When Co<sub>6</sub>MoTa in P-6m2 is calculated with AM05 (remark: doubtful: it includes the strain energy of another functional's geometry), the formation energy is -0.16 eV/atom.
When NaIn2GaI4 in P2/m is calculated with PBEsol, the formation energy is -0.73 eV/atom.